r2SCAN predicts that the Y₂MnS₄ (100) surface [#36] (Y₂MnS₄ termination above Y₂MnS₄) has a m_loc of the uppermost Mn sites of 4.14 μ_B.
r²SCAN+rVV10 gives the Ba₂MnS₃ (101) surface [#62] (Mn termination above 2 S) a m_loc of the uppermost Mn sites of 4.09 μ_B.
r2SCAN gives the Cu₃MgFe₂O₈ (112̄0) surface [#166] (a half-occupied layer of Cu₂O₄ termination above CuMgFe₂O₄) a m_loc of the uppermost Cu sites of 0.11 μ_B and a m_loc of the uppermost Fe sites of 3.38 μ_B.
r2SCAN predicts that the (110) surface of Cu2Sc2O5 [Pna21] (ending in CuO over half a plane of Sc2O2 and ScO3) has a m_loc of the uppermost Cu sites of 0.62 μ_B.
r2SCAN predicts that the (001) surface of Co2B [Pnma] (ending in Co over B) has a m_loc of the uppermost Co sites of 1.66 μ_B.
r²SCAN+U gives a (011̄2)-oriented surface of barium nickel tantalate (Ba₃NiTa₂O₉) [#164] (a half-occupied layer of O termination above Ba) a m_loc of the uppermost Ni sites of 1.69 μ_B.
r²SCAN+U gives the VP₂O₇ (100) surface [#4] (O termination above O) a m_loc of the uppermost V sites of 0.74 μ_B.
r²SCAN+U gives the Fe₂BP₃O₁₂ (0001) surface [#176] (Fe termination above 3 O) a m_loc of the uppermost Fe sites of 3.68 μ_B.
r2SCAN gives the Y₃FeGa₃Ge₂ (101̄0) surface [#189] (Y termination above Ge) a m_loc of the uppermost Fe sites of 2.22 μ_B.
r2SCAN gives the (101) surface of ThCr2Si2-type LaCo2P2 [I4/mmm] (ending in P over Co) a m_loc of the uppermost Co sites of 1.08 μ_B.
r2SCAN gives the (001) surface of Fe4Al3Ge [P4/mmm] (ending in half a plane of Ge over Fe) a m_loc of the uppermost Fe sites of 2.66 μ_B.
r2SCAN predicts that the (001) surface of Ca2CuO3 [Immm] (ending in O over Ca) has a m_loc of the uppermost Cu sites of 0.46 μ_B.